Q: What does r²SCAN+rVV10 give for tetragonal Cu₂MnSiTe₄ in I4̄2m, #121 (at 600 K)?
A: The force from third-order IFCs as % of that from second-order IFCs at classical thermal displacements is 30, the percentage share of four-phonon interactions in the scattering of heat-conducting phonons is 28 and the coherences' conductivity κC as a percentage of total lattice thermal conductivity is 4.

Task: estimate the r²SCAN+rVV10 result for Ba2Sn3S8 in C2/m (at 600 K).
Answer: force from third-order IFCs as % of that from second-order IFCs at classical thermal displacements 27, percentage share of four-phonon interactions in the scattering of heat-conducting phonons 10 and coherences' conductivity κC as a percentage of total lattice thermal conductivity 20

Task: estimate the r²SCAN+U result for tetragonal bismuth nickel tantalum oxide BiNiTaO₆ in P4₂nm, #102 (at 600 K).
Answer: force from third-order IFCs as % of that from second-order IFCs at classical thermal displacements 21, percentage share of four-phonon interactions in the scattering of heat-conducting phonons 10 and coherences' conductivity κC as a percentage of total lattice thermal conductivity 15

Task: estimate the r²SCAN+U result for tetragonal NiIrSbO₆ in P4₂nm, #102 (at 300 K).
Answer: force from third-order IFCs as % of that from second-order IFCs at classical thermal displacements 13, percentage share of four-phonon interactions in the scattering of heat-conducting phonons 3 and coherences' conductivity κC as a percentage of total lattice thermal conductivity 1